DFT results

Crystal & System & Method & Remark & net number of Rh atoms deposited per unit area per cycle at 400 °C [atoms/nm²] \\
\hline
thermal ALD of rhodium films on Rh(111) from RhF$_{6}$, with HCOOH as the second reactant & doses: 10 Pa for 2 s then 100 Pa for 10 s, with 5 s purges & a mean-field microkinetic model on RPBE//rev-vdW-DF2 (worse than guessing on published processes) & this model missed its lab check; saturation is unsure, as dense layers rebuild the surface; etching; that may be false, as this functional puts deposition too far uphill; etching may be this functional's error & -1.3 \\